DFT results

When the etch reaction 1/2 La2O3(s) + 3 HCl(g) + TMEDA(g) → LaCl3(TMEDA)(g) + 1.5 H2O(g) (TMEDA = tetramethylethylenediamine) of bulk La₂O₃ crystal (space group P-3m1) is calculated with r2SCAN+rVV10, the overall reaction energy, normalised to the number of atoms removed is -1.70 eV. We ran HSE06-D3(BJ)//r2SCAN+rVV10 on the reaction Ni* + 2 F* + 2 Ga(NMe2)3(g) → Ni vacancy + Ni(NMe2)2(g) + 2 GaF(NMe2)2(g) at a top Ni atom (originally bonded to 5 F) on NiF₂(110) (surface area of 1.20 nm² per cell) (remark: r2SCAN+rVV10 missed its lab check on which materials etch; its electronic state is in doubt) and found that its overall reaction energy, normalised to the number of atoms removed is 4.62 eV. We ran rev-vdW-DF2//r2SCAN+rVV10 on the reaction Hf* + 4 F* + 4 Sn(acac)2(g) → Hf vacancy + Hf(acac)4(g) + 4 SnF(acac)(g) at a top Hf atom (originally bonded to 6 F) on HfOF₂ in amorphous form (surface area of 1.39 nm² per cell) (remark: r2SCAN+rVV10 missed its lab check on which materials etch; one site of one small amorphous model) and found that its overall reaction energy, normalised to the number of atoms removed is 1.56 eV. When the etch reaction PbF2(s) + 2 CH4(g) → Pb(CH3)2(g) + 2 HF(g) of bulk PbF₂ crystal (space group Fm-3m) is calculated with ωB97M-V//r2SCAN+rVV10 (remark: only r2SCAN+rVV10 has a lab check's verdict), the overall reaction energy, normalised to the number of atoms removed is 5.44 eV.